triclinic Ce3CI5 [P-1] by r²SCAN+U shifted to the HSE06 gap → refractive index at long wavelengths 2.62, electronic permittivity 6.86, refractive index at 589 nm 2.87, birefringence at long wavelengths 0.143, birefringence at 589 nm 0.525, onset of direct absorption at 1 per μm 0.78 eV